First-principles data

At the r2SCAN level, Se on O's site in ZnInGaO4 (R3m) (ordered model, (1 Ga + 3 Zn)-coordinated O site, neutral) shows an on-site force constant of Se along the softest direction of 13.7 eV/Å², an intermediate principal value of the onsite force-constant tensor Φii of the selenium atom of 14.5 eV/Å² and a maximum principal value of the onsite force-constant tensor Φii of the selenium atom of 14.5 eV/Å².